{"compound": "orthorhombic KCuTiSe3", "space_group": "Cmcm, #63", "method": "r²SCAN", "theoretical density [g/cm^3]": 4.70, "energy above the lowest-energy combination of other phases [meV per atom]": 29, "cohesive energy [eV/atom]": 3.97}